DFT results

gas-phase dissociative ionization e⁻ + Rh(Me-amd) → Rh + Me-amd⁺ (rearranged) + 2 e⁻, Me-amd: N,N'-dimethylacetamidinato by PBE0-D3(BJ)//ωB97X-D3(BJ) (remark: not checked against measurements; a ground state's spin is unsure; an atom's spin-orbit lowering may be too small) -> thermodynamic threshold (T = 0 K) 10.94 eV
cubic AsB, Mo incorporated on the B sublattice, q = +1, S = 2/2, without phonon–carrier scattering, n_def = 1×10²⁰ cm⁻³ by HSE06 (partly with r2SCAN force constants) + T-matrix and Boltzmann transport (remark: the same calculation in r2SCAN missed its lab check on dopants that give free carriers; leaves out scattering by the defect's spin or reorientation; from a small supercell, whose images affect the defect strongly) -> mode-averaged phonon-defect scattering rate at 1.5 THz with only the interatomic force constants (IFCs) perturbed 0.93 ns⁻¹, mode-averaged phonon-defect scattering rate at 2 THz with only the interatomic force constants (IFCs) perturbed 3.7 ns⁻¹, mode-averaged phonon-defect scattering rate at 3 THz with only the interatomic force constants (IFCs) perturbed 110 ns⁻¹, mode-averaged phonon-defect scattering rate at 4 THz with only the interatomic force constants (IFCs) perturbed 120 ns⁻¹, mode-averaged phonon-defect scattering rate at 6 THz with only the interatomic force constants (IFCs) perturbed 84 ns⁻¹, mode-averaged phonon-defect scattering rate at 8 THz with only the interatomic force constants (IFCs) perturbed 46 ns⁻¹
a-InGaZnO4 functionalized with OH at 6.9 groups/nm², surface Zn atom (bonded to 3 O, and to O of the adsorbate; 3.4 Å below the adsorbate-free surface's top heavy atom) beside the adsorbed product of the step O-Zr(NEtMe)3* + H2O → O-Zr(NEtMe)2(OH)* + HNEtMe (earlier: Zr(NEtMe)4 binds at O-H and loses NEtMe as HNEtMe), adsorption density 0.86 nm⁻² by PBEsol ΔSCF on r2SCAN+rVV10 geometries (remark: its lab check passed, but had no case like this; one small patch, and a learned potential made the glass; the surface is metastable, as it has a lower form; the product may have lower forms) -> XPS chemical shift of Zn 2p3/2 from the substrate component 0.03 eV
Y,Ta-codoped polar orthorhombic HfO2 (Pca2₁) with 3.12% Y and 3.12% Ta on the cation sites, stress-free, single Hf30YTaO64 special quasirandom structure, collective polarization reversal through the Pbcm intermediate with oxygen crossing the cation planes by DFT-LDA (remark: not checked against measurements) -> barrier height for polarization switching 160.1 meV per formula unit, energy of the switched state relative to the initial state, with the dopant sites unchanged 0.1 meV per formula unit, spontaneous polarization Ps (half the switched charge along c) 67.4 μC cm⁻²
beta-N4Si3, O incorporated on the N sublattice neighboring P incorporated on the Si sublattice, most stable configuration of each charge state by DFT (r2SCAN) (remark: the pair may not be bound; not checked against measurements) -> ΔV_rel (q = +2, EF = EV) -2.9 Å^3, V_rel (q = +2, EF = CBM) 1.7 Å^3, biaxial strain coefficient of the formation energy ((001) plane, tensile strain positive) in charge state +2, Fermi energy at the valence-band maximum 49 meV/%, dE_f/dε for uniaxial stress ∥ [100] (ε > 0 in tension, q = +2, EF = E_VBM, min. over orientations) 1 meV/%, maximum strain derivative of the defect formation energy over orientations, uniaxial tension along [100], charge state +2, Fermi level at the VBM 22 meV/%
amorphous HfO2 with 6.7 OH per 100 Å² of surface, reaction O-H* + HfCp(NMe2)3 → O-Hf(C5H5)(NMe2)2* + HNMe2 (HfCp(NMe2)3 = (cyclopentadienyl)tris(dimethylamido)hafnium) at a full inhibitor layer of isopropanol (bound by iPrOH + OH* → C3H7O* + H2O; 5.0 per nm²), less one molecule per cell,, surface cell area 1.19 nm², p = 10 Pa by transition-state theory on optB88-vdW//r2SCAN+rVV10 (remark: not checked against measurements; from a constrained structure, not a true saddle; one patch of a glass that a learned potential made; with estimated vibrations) -> lg(k/s⁻¹) for the reaction starting from the adsorbed state, 250 °C -32.9
isolated system of one neutral scandium atom and one neutral yttrium atom, lowest state found, E_int/Vnn, with Vnn the nuclear repulsion energy by scalar-relativistic r2SCAN (remark: not checked against measurements) -> φ(r = 1.2 Å) 0.00563, φ(r = 1.3 Å) 0.00402, φ(r = 1.4 Å) 0.00283, φ(r = 1.5 Å) 0.00195, φ(r = 1.6 Å) 0.00131, φ(r = 1.8 Å) 0.000511
Ta-doped 2H-MoSe2 (P63/mmc, 12.5% of Mo sites substituted, 2.0×10²¹ cm⁻³), ordered uncharged dopants in a bulk layered crystal, r2SCAN+rVV10-optimized lattice of the undoped material, spin-orbit effects ignored by HSE06 on r2SCAN+rVV10 geometries (remark: not checked against measurements) -> Ta share of the CB edge 1.8 %, exchange splitting of the conduction band minimum (minority minus majority spin) 0.022 eV
[Pt(OH)2(H2O)4]²⁺ dissolved in water, six-coordinate octahedral, total spin 0 by ωB97M-V/SMD//B3LYP-D4 with 12 explicit outer waters -> ⟨Σq_IAO⟩ of the outer waters 0.73 e
gas-phase reaction BCl3(AsH3) → BCl3 + AsH3 by PBE0-D3(BJ) (remark: this method missed its lab check) -> bond dissociation enthalpy at 298 K 5.9 kJ/mol, entropy change of the reaction at 298 K and 1 bar 142 J/(mol K)
gas-phase dissociation SiMe3(NC4H8) → SiMe2(NC4H8) + CH3, ligand: pyrrolidino by CCSD(T)//ωB97X-D3(BJ) (remark: not checked against measurements) -> bond dissociation energy D_0 3.87 eV
bare GaSb(110) surface, reaction Zn (adatom) + Ga (top layer) → Zn (top layer) + Ga (adatom) (an adatom's exchange into the top layer), lateral cell area of 1.58 nm² by transition-state theory on rev-vdW-DF2//r2SCAN+rVV10 (remark: not checked against measurements) -> log10(k/s⁻¹) at 400 °C 6.9, log10(k/s⁻¹) at 550 °C 7.9, log10(k/s⁻¹) at 700 °C 8.7
SiO2(101) (α-cristobalite, 4.9 single silanols/nm²), band of the twist of CH2 bonded to C and Si (mixed with the rock of CH3 bonded to C; the higher in wavenumber of 2 such; one mode per cell) at the reacting site after the step O-H* + Si(nPr)(OMe)3 → O-Si(nPr)(OMe)2* + MeOH, A_cell = 1.6 nm² by rev-vdW-DF2 (remark: such values missed their lab check in r2SCAN+rVV10; the product may have lower forms) -> harmonic normal-mode frequency 1178 1/cm
bare ruthenium(0001), (1,3-cyclohexadiene)(p-cymene)ruthenium adsorbed on a full inhibitor layer of acetic acid (bound by AcOH → C2H3O2* + ½ H2; 7.6 per nm²), surface cell area 1.57 nm², p = 10 Pa by transition-state theory on r2SCAN+rVV10 (remark: not checked against measurements; with estimated vibrations) -> log10 of the equilibrium fractional coverage by the intact molecule at 250 °C, ignoring reactions -10.3
I2-type stacking fault in the (0001) plane of random substitutional hcp Ru0.5Re0.5, local composition same as the bulk alloy (unsegregated) by DFT (r2SCAN) (remark: rough) -> expansion normal to the fault plane 0.06 Å
an isolated pair of neutral Li and Ta atoms, lowest electronic state found, positive if the Ta end is positive by scalar-relativistic r2SCAN -> μ(R = 1.5 Å) -0.44 D, μ(R = 1.6 Å) -2.26 D, μ(R = 1.8 Å) -2.43 D, μ(R = 2 Å) -2.83 D, μ(R = 2.2 Å) -3.26 D
gas-phase reaction CBr → C + Br by CCSD(T)//PBE0-D3(BJ) -> bond dissociation enthalpy at 298 K 323.4 kJ/mol
bilayer of WSSe (S-W-Se from the bottom) on MoSe2 in AbA AcA stacking, stacking written from the bottom layer up, anion sites capitalized, lattice mismatch fully accommodated by strain by HSE06-D3(BJ) on r2SCAN+rVV10 geometries (remark: not checked against measurements; sensitive to the layer spacing, which this method didn't relax) -> energy relative to AbA BaB stacking 127.79 meV per unit cell
gaseous IrO2Br⁻, doublet, anion of: bromodioxoiridium by ωB97X-D3(BJ) -> Hirshfeld charge of the iridium atom 0.16 e, Hirshfeld charge per O atom -0.42 e, Hirshfeld charge of the bromine atom -0.32 e, Hirshfeld spin population on the Ir atom 0.56, Hirshfeld spin population on each O atom 0.23, Hirshfeld spin population on the Br atom -0.01
rocksalt MgO, Be incorporated on the Mg sublattice by r2SCAN with HSE06 band edges + a polaron self-interaction correction -> ZPL (e⁻ capture at q = +1) 5.58 eV, Franck–Condon shift for electron capture at charge +1 1.14 eV, average phonon energy for electron capture in charge state +1 73 meV, lower bound on the Huang–Rhys factor S for electron capture in charge state +1 15.6, classical CC-diagram barrier to nonradiative electron trapping by a defect of charge +1 4.33 eV, emission linewidth at 300 K for electron capture by the +1 charge state 0.72 eV
wurtzite GaN with Li on 2.08% of the cation sites and Ti on 4.17% of the cation sites, stress-free, one quasi-random Ga45Ti2LiN48 cell, single domain by DFT-LDA (remark: the same calculation in r2SCAN+rVV10 missed its lab check) -> d33 piezoelectric coefficient 3.2 pm/V, d31 piezoelectric coefficient -1.6 pm/V, d15 piezoelectric coefficient -3.3 pm/V, piezoelectric strain coefficient d33,f of a laterally clamped film, along c 2.29 pm/V
(110) face of bare tantalum, ordered monolayer of the thiol C10H5F17S (R-SH → RS* + ½ H2, R = 1H,1H,2H,2H-perfluorodecyl), coverage 3.26 molecules nm⁻², 1 per surface cell by rev-vdW-DF2 (remark: this kind of calculation missed its lab check; such changes were mostly too negative) -> work function shift ΔΦ on coating -0.13 eV
wurtzite GaN, Li incorporated on the Ga sublattice neighboring interstitial H, charge -1, C3v symmetry, atom: the defect's H, with 1 N and 1 Li as neighbours by DFT (r2SCAN) -> on-site force constant along the stiffest axis (all other atoms fixed) 44.3 eV/Å², on-site force constant along the intermediate principal axis (all other atoms fixed) 2.12 eV/Å², on-site force constant along the softest direction (all other atoms fixed) 2.10 eV/Å², ΔZPE (H − D, harmonic approximation) 87 meV
Br⁻ + CHBr2⁺ ion-pair channel of gas-phase CHBr3 under electron impact by CCSD(T)//ωB97X-D3(BJ) (remark: not checked against measurements) -> thermodynamic threshold (T = 0 K) 7.34 eV